Simulation summary

Q: What does PBEsol on HSE06 geometries give for a nearest-neighbor $\mathrm{Al_{Zr}}$–$\mathrm{N_{O}}$ pair in monoclinic ZrO$_2$ (charge +3, spin 1/2, on the O site with 3 Zr at a mean 2.09 Å, about C1 symmetry, nucleus: Zr with 7 O at 2.03 to 2.40 Å, 3.38 Å from the atom with the most spin) (remark: the isotropic part is numerically unsure by about 3 MHz; the isotropic part lacks core polarization)?
A: The isotropic hyperfine parameter a for zirconium-91 is -5.42 MHz.

Task: estimate the HSE06 result for a nearest-neighbor $\mathrm{Sc_{Hf}}$–$\mathrm{Y_{Zr}}$ pair in ordered Hf$_{0.5}$Zr$_{0.5}$O$_2$ [Pc] (polar orthorhombic phase, Hf and Zr in alternate (001) planes, charge -1, spin 1/2, about C1 symmetry, nucleus: Zr with 7 O at 1.99 to 2.27 Å, 3.13 Å from the atom with the most spin) (remark: this charge is never the stable one; the isotropic part is numerically unsure by about 3 MHz; the isotropic part lacks core polarization).
Answer: isotropic hyperfine parameter a for zirconium-91 2.34 MHz